DFT results

Calculations on Sr3Zr2SnO9 [P4/mmm] (at 3 GPa) with DFT-PBEsol yield a volume per atom of 13.7 Å³/atom.